First-principles data

At the r2SCAN meta-GGA level, Ba2Sc2O5 (P4/mmm) shows an a-axis length of 4.152 Å, a lattice parameter c of 8.229 Å, a mass per unit volume of 5.204 g cm⁻³ and a mean nearest-neighbour distance of 2.224 Å.